{"formula": "trigonal GeN₂Zn", "sg": "No. 156", "case": "iron replacing germanium, 1 in 9", "expt.": "undoped GeN2Zn (Pna21): band gap = 3.4 eV (direct)", "xc": "PBE0", "remark": "doubtful: the moment doesn't fit the electron count, so bands are partly filled on this k-mesh", "calculated max. energy gap near EF [eV]": 0.935, "calculated HOMO-LUMO gap [eV]": 0.000, "net spin magnetisation per cell [μ_B]": 4.5, "maximum spin magnetic moment on a single atom [μ_B]": 3.553}
{"formula": "MoWS4", "case": "sheet", "xc": "HSE06+D3(BJ)-ATM", "E_vac − E_CBM [eV]": 3.91}
{"formula": "monoclinic AlGaN₅Y₃", "sg": "No. 8", "xc": "PBEsol", "average volume per atom [Å³/atom]": 12.4}
{"formula": "monoclinic Ga₃N₁₀Sc₆Y", "sg": "No. 6", "xc": "PBEsol", "density [g/cm^3]": 5.288, "nearest-neighbor distance averaged over all atoms [Å]": 2.146, "length of lattice vector a [Å]": 7.022, "lattice parameter b [Å]": 4.490, "unit-cell parameter c [Å]": 7.050, "lattice angle β of the conventional cell [°]": 90.04}
{"formula": "rhombohedral GaInO₆Zn₃", "sg": "No. 160", "expt.": "GaInO6Zn3 (amorphous): optical gap = 2.95 eV (298 K, nominal target composition, film Zn content differs, Tauc plot)", "xc": "r2SCAN+rVV10", "calculated max. energy gap near EF [eV]": 1.487, "calculated HOMO-LUMO gap [eV]": 1.487}
{"formula": "orthorhombic IrO₄Ru", "sg": "No. 65", "case": "neutral iridium vacancy, under -1.5% of biaxial strain in the (100) plane ({110} on the underlying tetragonal axes), 24-atom cell", "xc": "PBEsol", "DOS near EF (about ±0.4 eV) [states/eV per atom]": 0.546}
{"formula": "hexagonal InTe", "sg": "No. 187", "case": "atomically thin sheet, 2 layers", "xc": "PBE+D3(BJ)", "remark": "doubtful", "electron band mass [m₀]": 0.12}
{"formula": "1T-HfSe₂", "case": "atomically thin sheet, 3 layers", "expt.": "HfSe2 (P-3m1): band gap = 1.13 eV (n-type)", "xc": "PBE", "calculated band gap [eV]": 0.32}